First-principles data

formula; space group; case; method; result
Sr2BaCa3N2Sb2; Fmmm; -; r2SCAN+D3(BJ)-ATM; average electron effective mass 0.16 mₑ
Nb2B3; Cmcm; Zr at the Nb position (7-fold site), 25% Zr substitution; DFT-r2SCAN; near-Fermi-level density of states (DOS, window half-width ≈ 0.4 eV) 0.257 states/eV per atom
Co4PdNi; P-6m2; (11-20) surface, 6.3 Å film; BEEF-vdW; "near-Fermi-level density of states (DOS, window half-width ≈ 0.2 eV) 1.076 states/eV per atom; spin polarisation of the electronic states near the Fermi level -73.19 %; max. atomic spin moment ms 1.923 μB"
Sc2W2C3; C2/m; -; DFT-PBEsol; volume per atom 12.6 A^3/atom